Calculated properties

According to DFT (r2SCAN), vanadium (V, which isn't a vacancy) on Si's site in 4H-SiC in P63mc (in its lowest form at each charge) (remark: not checked against measurements) has a relaxation volume in charge state -1 with the Fermi level at the valence band maximum of 6.0 Å^3, a relaxation volume in charge state -1 with the Fermi level at the conduction band minimum of 5.7 Å^3, a strain derivative of the defect formation energy, dE_f/dε, for biaxial tension in the (001) plane, q = -1, EF at the VBM of -149 meV/% and a first derivative of the defect formation energy with respect to tensile strain, [100] uniaxial stress, q = -1, Fermi level pinned at the top of the valence band of -60 meV/%.
At the hybrid DFT (HSE06) level, the La_Hf-Li_i associate in monoclinic hafnium(IV) oxide (lowest-energy configuration for each charge state) (remark: not checked against measurements) shows a relaxation volume in charge state +2 with the Fermi level at the valence band maximum of 15.2 Å^3 and a relaxation volume in charge state +2 with the Fermi level at the conduction band minimum of 15.3 Å^3.
At the DD-r²SCAN level, Hf on Al's site next to a vacancy of Al in theta-Al2O3 in C2/m (in its lowest form at each charge) (remark: not checked against measurements) shows a relaxation volume in charge state -1 with the Fermi level at the valence band maximum of 7.4 Å^3 and a relaxation volume in charge state -1 with the Fermi level at the conduction band minimum of 0.2 Å^3.